gaseous CoS2, name: cobalt disulfide | binary-encounter-Bethe (BEB) theory on Hartree-Fock orbitals with an ωB97M-V threshold (remark: not checked against measurements; Hartree-Fock's electronic state may differ from DFT's; a ground state's spin is unsure) | electron-impact ionization rate coefficient (Maxwellian electrons, kT = 2 eV): 4.7e-16 m³/s | electron-impact ionization rate coefficient (Maxwellian electrons, kT = 3 eV): 3.4e-15 m³/s | electron-impact ionization rate coefficient (Maxwellian electrons, kT = 5 eV): 1.9e-14 m³/s | electron-impact ionization rate coefficient (Maxwellian electrons, kT = 10 eV): 8.6e-14 m³/s
gaseous MoCpMe(CO), name: carbonyl(cyclopentadienyl)(methyl)molybdenum | binary-encounter-Bethe (BEB) theory on Hartree-Fock orbitals with an ωB97M-V threshold (remark: not checked against measurements; Hartree-Fock's electronic state may differ from DFT's; a ground state's spin is unsure) | electron-impact ionization rate coefficient (Maxwellian electrons, kT = 2 eV): 9.6e-16 m³/s | electron-impact ionization rate coefficient (Maxwellian electrons, kT = 3 eV): 5.9e-15 m³/s | electron-impact ionization rate coefficient (Maxwellian electrons, kT = 5 eV): 3.2e-14 m³/s | electron-impact ionization rate coefficient (Maxwellian electrons, kT = 10 eV): 1.5e-13 m³/s
gaseous AsH2Br, name: bromoarsine | binary-encounter-Bethe (BEB) theory on Hartree-Fock orbitals with an ωB97M-V threshold (remark: not checked against measurements) | electron-impact ionization rate coefficient (Maxwellian electrons, kT = 2 eV): 3e-16 m³/s | electron-impact ionization rate coefficient (Maxwellian electrons, kT = 3 eV): 2.4e-15 m³/s | electron-impact ionization rate coefficient (Maxwellian electrons, kT = 5 eV): 1.5e-14 m³/s | electron-impact ionization rate coefficient (Maxwellian electrons, kT = 10 eV): 7.2e-14 m³/s
gaseous ZnEt2(SMe2), name: (dimethyl sulfide)diethylzinc | binary-encounter-Bethe (BEB) theory on Hartree-Fock orbitals with an ωB97M-V threshold (remark: not checked against measurements) | electron-impact ionization rate coefficient (Maxwellian electrons, kT = 2 eV): 7.9e-16 m³/s | electron-impact ionization rate coefficient (Maxwellian electrons, kT = 3 eV): 5.5e-15 m³/s | electron-impact ionization rate coefficient (Maxwellian electrons, kT = 5 eV): 3.3e-14 m³/s | electron-impact ionization rate coefficient (Maxwellian electrons, kT = 10 eV): 1.7e-13 m³/s
gaseous As(tBu)Cl2, name: (tert-butyl)dichloroarsine | binary-encounter-Bethe (BEB) theory on Hartree-Fock orbitals with an ωB97M-V threshold (remark: not checked against measurements) | electron-impact ionization rate coefficient (Maxwellian electrons, kT = 2 eV): 3.9e-16 m³/s | electron-impact ionization rate coefficient (Maxwellian electrons, kT = 3 eV): 3.4e-15 m³/s | electron-impact ionization rate coefficient (Maxwellian electrons, kT = 5 eV): 2.4e-14 m³/s | electron-impact ionization rate coefficient (Maxwellian electrons, kT = 10 eV): 1.3e-13 m³/s
gaseous Cu(allyl)2, name: bis(allyl)copper | binary-encounter-Bethe (BEB) theory on Hartree-Fock orbitals with an ωB97M-V threshold (remark: not checked against measurements; its ionization threshold is unsure; Hartree-Fock's electronic state may differ from DFT's) | electron-impact ionization rate coefficient (Maxwellian electrons, kT = 2 eV): 1.2e-15 m³/s | electron-impact ionization rate coefficient (Maxwellian electrons, kT = 3 eV): 6.1e-15 m³/s | electron-impact ionization rate coefficient (Maxwellian electrons, kT = 5 eV): 2.9e-14 m³/s | electron-impact ionization rate coefficient (Maxwellian electrons, kT = 10 eV): 1.3e-13 m³/s
gaseous ZrOI2, name: diiodooxozirconium | binary-encounter-Bethe (BEB) theory on Hartree-Fock orbitals with an ωB97M-V threshold (remark: not checked against measurements; Hartree-Fock's electronic state may differ from DFT's) | electron-impact ionization rate coefficient (Maxwellian electrons, kT = 2 eV): 5.9e-16 m³/s | electron-impact ionization rate coefficient (Maxwellian electrons, kT = 3 eV): 4.7e-15 m³/s | electron-impact ionization rate coefficient (Maxwellian electrons, kT = 5 eV): 2.8e-14 m³/s | electron-impact ionization rate coefficient (Maxwellian electrons, kT = 10 eV): 1.3e-13 m³/s
gaseous TiEtCl2, name: dichloro(ethyl)titanium | binary-encounter-Bethe (BEB) theory on Hartree-Fock orbitals with an ωB97M-V threshold (remark: not checked against measurements; Hartree-Fock's electronic state may differ from DFT's) | electron-impact ionization rate coefficient (Maxwellian electrons, kT = 2 eV): 3.8e-16 m³/s | electron-impact ionization rate coefficient (Maxwellian electrons, kT = 3 eV): 3e-15 m³/s | electron-impact ionization rate coefficient (Maxwellian electrons, kT = 5 eV): 1.9e-14 m³/s | electron-impact ionization rate coefficient (Maxwellian electrons, kT = 10 eV): 1e-13 m³/s
gaseous RuH2Cl, name: chlorodihydridoruthenium | binary-encounter-Bethe (BEB) theory on Hartree-Fock orbitals with an ωB97M-V threshold (remark: not checked against measurements; Hartree-Fock's electronic state may differ from DFT's; a species has a lower, rearranged form) | electron-impact ionization rate coefficient (Maxwellian electrons, kT = 2 eV): 2.7e-16 m³/s | electron-impact ionization rate coefficient (Maxwellian electrons, kT = 3 eV): 2.2e-15 m³/s | electron-impact ionization rate coefficient (Maxwellian electrons, kT = 5 eV): 1.4e-14 m³/s | electron-impact ionization rate coefficient (Maxwellian electrons, kT = 10 eV): 7e-14 m³/s
gaseous Pt(acac)2, name: bis(acetylacetonato)platinum | binary-encounter-Bethe (BEB) theory on Hartree-Fock orbitals with an ωB97M-V threshold (remark: not checked against measurements; Hartree-Fock's electronic state may differ from DFT's) | electron-impact ionization rate coefficient (Maxwellian electrons, kT = 2 eV): 9.3e-16 m³/s | electron-impact ionization rate coefficient (Maxwellian electrons, kT = 3 eV): 6.4e-15 m³/s | electron-impact ionization rate coefficient (Maxwellian electrons, kT = 5 eV): 4e-14 m³/s | electron-impact ionization rate coefficient (Maxwellian electrons, kT = 10 eV): 2.1e-13 m³/s
gaseous GeH3(NEtMe), name: (ethylmethylamino)germane | binary-encounter-Bethe (BEB) theory on Hartree-Fock orbitals with an ωB97M-V threshold (remark: not checked against measurements) | electron-impact ionization rate coefficient (Maxwellian electrons, kT = 2 eV): 4.4e-16 m³/s | electron-impact ionization rate coefficient (Maxwellian electrons, kT = 3 eV): 3.1e-15 m³/s | electron-impact ionization rate coefficient (Maxwellian electrons, kT = 5 eV): 2e-14 m³/s | electron-impact ionization rate coefficient (Maxwellian electrons, kT = 10 eV): 1e-13 m³/s
gaseous AsHBr, name: bromohydridoarsenic | binary-encounter-Bethe (BEB) theory on Hartree-Fock orbitals with an ωB97M-V threshold (remark: not checked against measurements) | electron-impact ionization rate coefficient (Maxwellian electrons, kT = 2 eV): 3.7e-16 m³/s | electron-impact ionization rate coefficient (Maxwellian electrons, kT = 3 eV): 2.7e-15 m³/s | electron-impact ionization rate coefficient (Maxwellian electrons, kT = 5 eV): 1.6e-14 m³/s | electron-impact ionization rate coefficient (Maxwellian electrons, kT = 10 eV): 7.2e-14 m³/s
gaseous Nb(OEt)2, name: diethoxoniobium | binary-encounter-Bethe (BEB) theory on Hartree-Fock orbitals with an ωB97M-V threshold (remark: not checked against measurements; Hartree-Fock's electronic state may differ from DFT's) | electron-impact ionization rate coefficient (Maxwellian electrons, kT = 2 eV): 1.1e-15 m³/s | electron-impact ionization rate coefficient (Maxwellian electrons, kT = 3 eV): 5.8e-15 m³/s | electron-impact ionization rate coefficient (Maxwellian electrons, kT = 5 eV): 2.9e-14 m³/s | electron-impact ionization rate coefficient (Maxwellian electrons, kT = 10 eV): 1.3e-13 m³/s
gaseous Ru(C6H6)(cod), name: (benzene)(1,5-cyclooctadiene)ruthenium | binary-encounter-Bethe (BEB) theory on Hartree-Fock orbitals with an ωB97M-V threshold (remark: not checked against measurements; Hartree-Fock's electronic state may differ from DFT's) | electron-impact ionization rate coefficient (Maxwellian electrons, kT = 2 eV): 2e-15 m³/s | electron-impact ionization rate coefficient (Maxwellian electrons, kT = 3 eV): 1.2e-14 m³/s | electron-impact ionization rate coefficient (Maxwellian electrons, kT = 5 eV): 6.2e-14 m³/s | electron-impact ionization rate coefficient (Maxwellian electrons, kT = 10 eV): 2.9e-13 m³/s
gaseous ClO3F, name: fluorotrioxochlorine | binary-encounter-Bethe (BEB) theory on Hartree-Fock orbitals with an ωB97M-V threshold (remark: not checked against measurements) | electron-impact ionization rate coefficient (Maxwellian electrons, kT = 2 eV): 1.5e-17 m³/s | electron-impact ionization rate coefficient (Maxwellian electrons, kT = 3 eV): 2.4e-16 m³/s | electron-impact ionization rate coefficient (Maxwellian electrons, kT = 5 eV): 2.8e-15 m³/s | electron-impact ionization rate coefficient (Maxwellian electrons, kT = 10 eV): 2.4e-14 m³/s
gaseous SiCl2I2, name: dichlorodiiodosilane | binary-encounter-Bethe (BEB) theory on Hartree-Fock orbitals with an ωB97M-V threshold (remark: not checked against measurements) | electron-impact ionization rate coefficient (Maxwellian electrons, kT = 2 eV): 5.7e-16 m³/s | electron-impact ionization rate coefficient (Maxwellian electrons, kT = 3 eV): 4.7e-15 m³/s | electron-impact ionization rate coefficient (Maxwellian electrons, kT = 5 eV): 3e-14 m³/s | electron-impact ionization rate coefficient (Maxwellian electrons, kT = 10 eV): 1.4e-13 m³/s
gaseous Rh(acac)3, name: tris(acetylacetonato)rhodium | binary-encounter-Bethe (BEB) theory on Hartree-Fock orbitals with an ωB97M-V threshold (remark: not checked against measurements; Hartree-Fock's electronic state may differ from DFT's) | electron-impact ionization rate coefficient (Maxwellian electrons, kT = 2 eV): 1.4e-15 m³/s | electron-impact ionization rate coefficient (Maxwellian electrons, kT = 3 eV): 9e-15 m³/s | electron-impact ionization rate coefficient (Maxwellian electrons, kT = 5 eV): 5.4e-14 m³/s | electron-impact ionization rate coefficient (Maxwellian electrons, kT = 10 eV): 2.9e-13 m³/s
gaseous GaCl(PH3), name: chloro(phosphine)gallium | binary-encounter-Bethe (BEB) theory on Hartree-Fock orbitals with an ωB97M-V threshold (remark: not checked against measurements) | electron-impact ionization rate coefficient (Maxwellian electrons, kT = 2 eV): 4.4e-16 m³/s | electron-impact ionization rate coefficient (Maxwellian electrons, kT = 3 eV): 3.3e-15 m³/s | electron-impact ionization rate coefficient (Maxwellian electrons, kT = 5 eV): 1.9e-14 m³/s | electron-impact ionization rate coefficient (Maxwellian electrons, kT = 10 eV): 9.2e-14 m³/s
gaseous BBr3(CO), name: tribromo(carbonyl)boron | binary-encounter-Bethe (BEB) theory on Hartree-Fock orbitals with an ωB97M-V threshold (remark: not checked against measurements) | electron-impact ionization rate coefficient (Maxwellian electrons, kT = 2 eV): 4e-16 m³/s | electron-impact ionization rate coefficient (Maxwellian electrons, kT = 3 eV): 3.5e-15 m³/s | electron-impact ionization rate coefficient (Maxwellian electrons, kT = 5 eV): 2.3e-14 m³/s | electron-impact ionization rate coefficient (Maxwellian electrons, kT = 10 eV): 1.2e-13 m³/s
gaseous AlMe2(NSi2H6), name: (disilylamido)dimethylaluminium | binary-encounter-Bethe (BEB) theory on Hartree-Fock orbitals with an ωB97M-V threshold (remark: not checked against measurements) | electron-impact ionization rate coefficient (Maxwellian electrons, kT = 2 eV): 3.7e-16 m³/s | electron-impact ionization rate coefficient (Maxwellian electrons, kT = 3 eV): 3.4e-15 m³/s | electron-impact ionization rate coefficient (Maxwellian electrons, kT = 5 eV): 2.4e-14 m³/s | electron-impact ionization rate coefficient (Maxwellian electrons, kT = 10 eV): 1.3e-13 m³/s
gaseous ZnEt(iPr), name: ethyl(isopropyl)zinc | binary-encounter-Bethe (BEB) theory on Hartree-Fock orbitals with an ωB97M-V threshold (remark: not checked against measurements) | electron-impact ionization rate coefficient (Maxwellian electrons, kT = 2 eV): 5e-16 m³/s | electron-impact ionization rate coefficient (Maxwellian electrons, kT = 3 eV): 3.6e-15 m³/s | electron-impact ionization rate coefficient (Maxwellian electrons, kT = 5 eV): 2.2e-14 m³/s | electron-impact ionization rate coefficient (Maxwellian electrons, kT = 10 eV): 1.2e-13 m³/s
gaseous Cu(CO)2, name: dicarbonylcopper | binary-encounter-Bethe (BEB) theory on Hartree-Fock orbitals with an ωB97M-V threshold (remark: not checked against measurements; Hartree-Fock's electronic state may differ from DFT's) | electron-impact ionization rate coefficient (Maxwellian electrons, kT = 2 eV): 9.4e-16 m³/s | electron-impact ionization rate coefficient (Maxwellian electrons, kT = 3 eV): 3.6e-15 m³/s | electron-impact ionization rate coefficient (Maxwellian electrons, kT = 5 eV): 1.4e-14 m³/s | electron-impact ionization rate coefficient (Maxwellian electrons, kT = 10 eV): 5.4e-14 m³/s
gaseous CF2ClI, name: chlorodifluoroiodomethane | binary-encounter-Bethe (BEB) theory on Hartree-Fock orbitals with an ωB97M-V threshold (remark: not checked against measurements) | electron-impact ionization rate coefficient (Maxwellian electrons, kT = 2 eV): 2.7e-16 m³/s | electron-impact ionization rate coefficient (Maxwellian electrons, kT = 3 eV): 2.2e-15 m³/s | electron-impact ionization rate coefficient (Maxwellian electrons, kT = 5 eV): 1.4e-14 m³/s | electron-impact ionization rate coefficient (Maxwellian electrons, kT = 10 eV): 7.3e-14 m³/s
gaseous SrH2, name: strontium dihydride | binary-encounter-Bethe (BEB) theory on Hartree-Fock orbitals with an ωB97M-V threshold (remark: not checked against measurements) | electron-impact ionization rate coefficient (Maxwellian electrons, kT = 2 eV): 1.3e-15 m³/s | electron-impact ionization rate coefficient (Maxwellian electrons, kT = 3 eV): 6.5e-15 m³/s | electron-impact ionization rate coefficient (Maxwellian electrons, kT = 5 eV): 2.6e-14 m³/s | electron-impact ionization rate coefficient (Maxwellian electrons, kT = 10 eV): 8.4e-14 m³/s
gaseous WH6, name: tungsten hexahydride | binary-encounter-Bethe (BEB) theory on Hartree-Fock orbitals with an ωB97M-V threshold (remark: not checked against measurements; Hartree-Fock's electronic state may differ from DFT's) | electron-impact ionization rate coefficient (Maxwellian electrons, kT = 2 eV): 2.1e-16 m³/s | electron-impact ionization rate coefficient (Maxwellian electrons, kT = 3 eV): 1.9e-15 m³/s | electron-impact ionization rate coefficient (Maxwellian electrons, kT = 5 eV): 1.3e-14 m³/s | electron-impact ionization rate coefficient (Maxwellian electrons, kT = 10 eV): 6.4e-14 m³/s
gaseous W(CO)5, name: pentacarbonyltungsten | binary-encounter-Bethe (BEB) theory on Hartree-Fock orbitals with an ωB97M-V threshold (remark: not checked against measurements; its ionization threshold is unsure; Hartree-Fock's electronic state may differ from DFT's) | electron-impact ionization rate coefficient (Maxwellian electrons, kT = 2 eV): 1.1e-15 m³/s | electron-impact ionization rate coefficient (Maxwellian electrons, kT = 3 eV): 5.9e-15 m³/s | electron-impact ionization rate coefficient (Maxwellian electrons, kT = 5 eV): 2.8e-14 m³/s | electron-impact ionization rate coefficient (Maxwellian electrons, kT = 10 eV): 1.2e-13 m³/s
gaseous V(OMe)2, name: dimethoxovanadium | binary-encounter-Bethe (BEB) theory on Hartree-Fock orbitals with an ωB97M-V threshold (remark: not checked against measurements; Hartree-Fock's electronic state may differ from DFT's) | electron-impact ionization rate coefficient (Maxwellian electrons, kT = 2 eV): 3.4e-16 m³/s | electron-impact ionization rate coefficient (Maxwellian electrons, kT = 3 eV): 2.4e-15 m³/s | electron-impact ionization rate coefficient (Maxwellian electrons, kT = 5 eV): 1.5e-14 m³/s | electron-impact ionization rate coefficient (Maxwellian electrons, kT = 10 eV): 7.8e-14 m³/s
gaseous YCl3(SMe2), name: trichloro(dimethyl sulfide)yttrium | binary-encounter-Bethe (BEB) theory on Hartree-Fock orbitals with an ωB97M-V threshold (remark: not checked against measurements; Hartree-Fock's electronic state may differ from DFT's) | electron-impact ionization rate coefficient (Maxwellian electrons, kT = 2 eV): 3.8e-16 m³/s | electron-impact ionization rate coefficient (Maxwellian electrons, kT = 3 eV): 3.8e-15 m³/s | electron-impact ionization rate coefficient (Maxwellian electrons, kT = 5 eV): 2.8e-14 m³/s | electron-impact ionization rate coefficient (Maxwellian electrons, kT = 10 eV): 1.5e-13 m³/s
gaseous CHF2Br, name: bromodifluoromethane | binary-encounter-Bethe (BEB) theory on Hartree-Fock orbitals with an ωB97M-V threshold (remark: not checked against measurements) | electron-impact ionization rate coefficient (Maxwellian electrons, kT = 2 eV): 1.3e-16 m³/s | electron-impact ionization rate coefficient (Maxwellian electrons, kT = 3 eV): 1.2e-15 m³/s | electron-impact ionization rate coefficient (Maxwellian electrons, kT = 5 eV): 8.3e-15 m³/s | electron-impact ionization rate coefficient (Maxwellian electrons, kT = 10 eV): 4.6e-14 m³/s
gaseous TaO(OMe), name: methoxooxotantalum | binary-encounter-Bethe (BEB) theory on Hartree-Fock orbitals with an ωB97M-V threshold (remark: not checked against measurements; Hartree-Fock's electronic state may differ from DFT's; spin-contaminated) | electron-impact ionization rate coefficient (Maxwellian electrons, kT = 2 eV): 8.3e-16 m³/s | electron-impact ionization rate coefficient (Maxwellian electrons, kT = 3 eV): 4.2e-15 m³/s | electron-impact ionization rate coefficient (Maxwellian electrons, kT = 5 eV): 1.9e-14 m³/s | electron-impact ionization rate coefficient (Maxwellian electrons, kT = 10 eV): 8.1e-14 m³/s
gaseous aniline | binary-encounter-Bethe (BEB) theory on Hartree-Fock orbitals with an ωB97M-V threshold (remark: not checked against measurements) | electron-impact ionization rate coefficient (Maxwellian electrons, kT = 2 eV): 7.4e-16 m³/s | electron-impact ionization rate coefficient (Maxwellian electrons, kT = 3 eV): 4.4e-15 m³/s | electron-impact ionization rate coefficient (Maxwellian electrons, kT = 5 eV): 2.3e-14 m³/s | electron-impact ionization rate coefficient (Maxwellian electrons, kT = 10 eV): 1.1e-13 m³/s
gaseous SiH(OH)2, name: hydridodihydroxosilicon | binary-encounter-Bethe (BEB) theory on Hartree-Fock orbitals with an ωB97M-V threshold (remark: not checked against measurements) | electron-impact ionization rate coefficient (Maxwellian electrons, kT = 2 eV): 2.8e-16 m³/s | electron-impact ionization rate coefficient (Maxwellian electrons, kT = 3 eV): 1.7e-15 m³/s | electron-impact ionization rate coefficient (Maxwellian electrons, kT = 5 eV): 9e-15 m³/s | electron-impact ionization rate coefficient (Maxwellian electrons, kT = 10 eV): 4.4e-14 m³/s